First-principles data

## O vacancy near the amorphous Al₂O₃/amorphous In₃GaZn₂O₈ interface, d = 2.8 Å from interface 2 into a-In₃GaZn₂O₈, first shell 1 Ga / 1 In / 1 Zn
hybrid DFT (HSE06) results
remark: one site in one model; one charge is only metastable; the glass itself may hold the carrier; includes a wider rearrangement of the stack; not converged with the cell's size; a lower structure may be missing; this method missed its lab check
transition level above valence band of amorphous In3GaZn2O8 (+2/+1): 3.09 eV
transition level below conduction band of amorphous In3GaZn2O8 (+2/+1): -0.83 eV
transition level above valence band of amorphous Al2O3 (+2/+1): 3.58 eV
transition level below conduction band of amorphous Al2O3 (+2/+1): 1.86 eV
transition level above valence band of amorphous In3GaZn2O8 (+2/0): 2.62 eV
transition level below conduction band of amorphous In3GaZn2O8 (+2/0): -0.35 eV